Simulation summary

vdW-DF2 run on Cl2 on clean RuAl(110), coverage 1.00 per nm², reacted: split into 2 × Cl (on Al and Ru), 1 Cl-Cl bond opened finished: length of the shortest adsorbate-to-surface Cl-Ru bond = 2.63 Å
r2SCAN+rVV10 run on SiCl4 on an otherwise clean Ru(10-10) surface, molecular adsorption, coverage 1.09 nm⁻² (remark: at best metastable, as a reacted form is lower in r2SCAN+rVV10) finished: length of the shortest adsorbate-to-surface Cl-Ru bond = 2.40 Å, length of the shortest adsorbate-to-surface Si-Ru bond = 2.32 Å, maximum change in Si–Cl bond length upon adsorption = 0.323 Å